Calculated properties

According to DFT (LDA), a 2D form of monoclinic InAlSe₂Te in Cm (number of layers: 1) has a density of states within about 0.2 eV of the Fermi energy of 0.131 states/eV per atom.